First-principles data

When RuRh2Co2Al5 (Cm) is calculated with HSE06 (remark: doubtful: it includes the strain energy of another functional's geometry), the formation energy is -0.93 eV atom⁻¹. We ran LDA on a neutral Se vacancy defect (VSe) (next to 2 Ti and 1 Zr) in ordered Zr0.5Ti0.5Se2 (C2/m, no. 12) (supercell of 36 atoms) and found that its DOS within ~0.4 eV of E_F is 0.413 states/eV per atom. We ran r2SCAN on a neutral Sc vacancy defect (VSc) (next to 2 In and 10 Sc) in Sc7In (Fm-3m, no. 225) (supercell of 32 atoms) and found that its average outward displacement of the defect's nearest neighbors is -0.022 Å and its maximum host-atom displacement Δr_max is 0.069 Å. When a 2D form of Sn2ZnO3 (Pmn2_1, no. 31) (thickness of 2 layers) is calculated with HSE12, the ionization energy is 5.51 eV. We ran PBEsol on Y3MnAl3Ge2 (P-62m, no. 189) and found that its DOS within ~0.4 eV of E_F is 0.515 states/eV per atom, its spin polarization near E_F is -47.62 %, its largest atomic spin magnetic moment is 1.930 μB, its E_MAE (easy axis > 0) is -0.030 meV per atom, its magnetocrystalline anisotropy energy density (positive for an easy axis) is -0.255 MJ/m³ and its orbital moment of the most magnetic element is 0.044 μB. When a (001) slab of NiGe (P4/nmm, no. 129) (film thickness 9.6 Å) is calculated with HSE06 (remark: doubtful: the k-mesh, or the interpolation on it, may be too coarse), the workfunction is 4.64 eV. When neutral interstitial O (O_i) in YSc2InN4 (Cmmm, no. 65) (32-atom supercell, referenced to the pure elements) is calculated with SevenNet-0+D3(BJ) (machine-learned potential), the defect formation enthalpy ΔH_f is 0.39 eV. We ran LAK on Ta3Sn (Pm-3n, no. 223) and found that its DOS within ~0.4 eV of E_F is 0.923 states/eV per atom.